1. one additional Br atom incorporated in an amorphous WSi2 matrix, one supercell, lowest-energy site, W at 2.50 and 2.57 Å and Si at 2.77 Å, without ZPE: DFT-r2SCAN (remark: not checked against measurements; the glass itself settled at a site, which makes this unsure; a site's energy may be too low, if the glass itself settled; a most stable site has a host atom moved to another place, and a lower one may have been missed; a learned potential made the glass) energy of solution per solute atom at the most favorable site with respect to gas-phase Br2 1.83 eV
2. an extra F atom in amorphous Ru50Ta50, in one cell, at the most stable site, with nearby atoms Ta 2.09, Ta 2.14, Ta 2.19 Å away, without zero-point energy: DFT-r2SCAN (remark: not checked against measurements; a learned potential made the glass) energy of solution per solute atom at the most favorable site with respect to gas-phase F2 -2.02 eV
3. one additional C atom incorporated in an amorphous Al60Ti40 matrix, in one cell, at the most stable site, with nearby atoms Ti 2.00, Ti 2.03, Al 2.14, Ti 2.15, Ti 2.18, Ti 2.25 Å away, without zero-point energy: RPBE on rescaled r2SCAN geometries (remark: not checked against measurements; a learned potential made the glass) E_sol per atom at the most stable site, diamond reference -0.96 eV
4. an extra S atom in amorphous WSi2, in one cell, at the most stable site, with nearby atoms Si 2.32, W 2.37, W 2.43, W 2.56, Si 2.58 Å away, without zero-point energy: PBEsol on rescaled r2SCAN geometries (remark: not checked against measurements; a most stable site has a host atom moved to another place, and a lower one may have been missed; a learned potential made the glass) E_sol (most stable site, per atom, vs. triplet S2 gas) -0.78 eV